| formula | symmetry | system | theory | remark | result |
|---|---|---|---|---|---|
| VMoWS4 | Cm | - | PBEsol+DMFT | not the ground state | largest lasting moment of a d shell in the paramagnet 2.716 μB; largest instantaneous moment of a d shell 2.950 μB |
| Nb4Rh | R-3m | - | PBEsol+DMFT | - | largest lasting moment of a d shell in the paramagnet 0.090 μB; largest instantaneous moment of a d shell 1.742 μB; mass enhancement of the quasiparticles 1.123 |
| TlInTi2O7 | C2 | - | PBEsol+DMFT | - | largest lasting moment of a d shell in the paramagnet 0.026 μB; largest instantaneous moment of a d shell 1.194 μB |
| cubic perovskite SrFeO3 | - | uniaxial strain ∥ [001]: +3% | PBEsol+DMFT | - | largest lasting moment of a d shell in the paramagnet 3.716 μB; largest instantaneous moment of a d shell 3.882 μB |
| MoTe2 | P-6m2 | - | PBEsol+DMFT | - | largest lasting moment of a d shell in the paramagnet 0.000 μB; largest instantaneous moment of a d shell 1.785 μB |
| ZrRu2In | Fm-3m | - | PBEsol+DMFT | - | largest lasting moment of a d shell in the paramagnet 0.125 μB; largest instantaneous moment of a d shell 1.469 μB; mass enhancement of the quasiparticles 1.156 |
| ZrTiCo6Al4 | I4/mmm | - | PBEsol+DMFT | - | largest lasting moment of a d shell in the paramagnet 0.298 μB; largest instantaneous moment of a d shell 1.586 μB; mass enhancement of the quasiparticles 1.554 |
| CoNiAl2 | P4/mmm | at the lattice parameters of CoNiZn2 | PBEsol+DMFT | - | largest lasting moment of a d shell in the paramagnet 0.042 μB; largest instantaneous moment of a d shell 1.330 μB; mass enhancement of the quasiparticles 1.231 |